{"formula": "bare Ru(0001)", "case": "RuO4 adsorbed on a full inhibitor layer of 3-hexyne (bound by hexyne → C6H9* + ½ H2; 3.2 per nm²), less one molecule per cell,, 1.57 nm² cell", "xc": "r2SCAN+rVV10", "shortest adsorbate–surface O–Ru distance (O of the adsorbate, Ru of the surface) [Å]": 2.08, "Δz of the precursor's Ru from the undisturbed layer's top heavy atom, positive above it [Å]": -1.3, "Bader charge of the adsorbate [e]": -1.99}